Simulation summary

Li2SnF6 in P-31m by GGA-PBE → theoretical min. direct gap 5.11 eV
CsKI3 in I4/mmm by HSE → theoretical min. direct gap 2.37 eV